Simulation summary

Q: What does HSE06 hybrid DFT give for In adatom on free-standing monolayer 2H-WSe$_2$ (remark: not checked against measurements)?
A: The binding energy of the free neutral atom to the sheet (positive if bound) is 0.55 eV.

Q: What does HSE06 hybrid DFT give for an adatom of Cl on free-standing puckered monolayer GeS (remark: not checked against measurements)?
A: The binding energy of the free neutral atom to the sheet (positive if bound) is 1.83 eV.